DFT results

Calculations on 32 nm of Si with 1×10²¹ cm⁻³ P on 1×10¹⁸ cm⁻³ B, after 0.007 s at 1250 °C with VASP (LDA) yield a drive-in distance of 16.1 nm, a R_□ of 123 Ω/sq, a profile abruptness at X<sub>j</sub> of 1.70 nm/decade and an active doping level at the surface of 44.4 10¹⁹ cm⁻³.